DFT results

| crystal | space group | system | functional | remark | result |
|---|---|---|---|---|---|
| Ti$_{4}$VGe$_{3}$ (101) surface | No. 140 | 11.1 Å film | LDA | doubtful: it includes the strain energy of another functional's geometry | surface formation energy 2.23 J/m² |
| TiRhPtZn (100) surface | No. 119 | 6.0 Å film | r2SCAN | - | surface formation energy 2.32 J/m² |
| AlBr$_{4}$ | No. 2 | neutral interstitial H atom, 30-atom cell, from the pure elements | r2SCAN+D3(BJ) | - | E$_{form}$ 2.23 eV |
| ordered Ga$_{0.25}$Al$_{0.75}$Sb$_{0.5}$As$_{0.5}$ | No. 38 | - | PET-OMat-S (machine-learned potential) | - | arithmetic mean of the Voigt and Reuss shear moduli 32.81 GPa; isotropic Young's modulus in the Voigt–Reuss–Hill (VRH) scheme 82.23 GPa; highest Gamma-point phonon wavenumber of the calculated cell 339.7 cm⁻¹; Poisson's ratio ν$_{H}$ in the Hill approximation 0.253; empirical Vickers hardness estimate 4.954 GPa; polycrystalline P-wave velocity 4.853 km s⁻¹ |
| K$_{3}$NO$_{3}$ | No. 108 | substitutional S on the O site (6-fold site), 1 in 12 | CAM-B3LYP | - | calculated energy gap between occupied and unoccupied states 4.832 eV |
| PbSn$_{2}$HgTe$_{4}$ | No. 47 | - | LAK | - | density of states within about 0.4 eV of the Fermi energy 0.261 states/eV per atom |
| TaPd2Cu | P4/mmm | (110) surface, 4.0 Å film | r2SCAN+SOC | - | surface formation energy 2.07 J/m² |
| Cs3K3TeS2Se3 | R3 | - | PBEsol | - | average volume per atom 38.4 Å³ per atom |
| Pt$_{5}$GaP | No. 123 | neutral Ga antisite on the Pt site (11-fold site), 28-atom cell, from the pure elements | PET-OMAD-S (machine-learned potential) | - | E$_{form}$ 0.31 eV |
| LiAl$_{2}$Pt$_{3}$Pd$_{6}$ | No. 12 | - | PBEsol | - | density of states within about 0.4 eV of the Fermi energy 0.762 states/eV per atom; arithmetic mean of the Voigt and Reuss shear moduli 68.41 GPa; isotropic Young's modulus in the Voigt–Reuss–Hill (VRH) scheme 183.6 GPa; highest Gamma-point phonon wavenumber of the calculated cell 363.1 cm⁻¹; mixing energy relative to LiPtPd$_{2}$ and AlPtPd$_{2}$ in the P4/mmm structure 0.568 meV atom⁻¹; Poisson's ratio ν$_{H}$ in the Hill approximation 0.342 |
| Ti$_{2}$W$_{5}$C$_{3}$N$_{4}$ | No. 156 | substitutional P on the N site (site 2 of 4), 25% P | r2SCAN | - | length of lattice vector a 2.931 Å; length of lattice vector c 20.38 Å; average bond length at the dopant site (6 nearest neighbors) 2.455 Å; relative variation of the volume per atom 5.965 % |
| BaAg2GaGe | P4/nmm | neutral Ag vacancy (4-fold site), 30-atom cell, from the pure elements | HSE06 | doubtful: it includes the strain energy of another functional's geometry | E$_{form}$ 1.08 eV |
| FePd$_{4}$Co$_{4}$ | No. 12 | - | EAM (force field) | - | average volume per atom 13.0 Å³ per atom |
| Ba$_{3}$Ti$_{2}$O$_{6}$ (101) surface | No. 139 | 3.9 Å film | SevenNet-l3i5 (machine-learned potential) | - | surface formation energy 0.42 J/m² |
| L10 MnAl | - | substitutional Ta on the Mn site, 1 in 16 | MACE-MPA-0 (machine-learned potential) | doubtful: it relaxed to a cell whose proportions differ from the given one's by over 8% | energy of substitution 0.81 eV |
| YCu$_{11}$Zn | No. 2 | neutral Cu vacancy (next to 8 Cu and 2 Zn), 26-atom cell | r2SCAN | - | density of states within about 0.4 eV of the Fermi energy 0.364 states/eV per atom |